Task: estimate the DFT-r2SCAN result for Zr₄Co₄AlGa (C2/m, no. 12).
Answer: mean Al–neighbor distance (4 nearest neighbors) 2.439 Å and mean Ga–neighbor distance (4 nearest neighbors) 2.448 Å